Calculated properties

Rb3CrH6 in Fm-3m, (110) surface, 12.3 Å film; r²SCAN+rVV10; calculated Eg: 2.41 eV
TiTaSi (101) surface in No. 129, 9.6 Å film; HSE06; calculated Eg: 0.00 eV
Ca2LaZn3 in No. 123; HSE06; calculated Eg: 0.00 eV
Zr3TaC2N2 (11-20) surface in No. 166, 4.8 Å film; r²SCAN+SOC; calculated Eg: 0.00 eV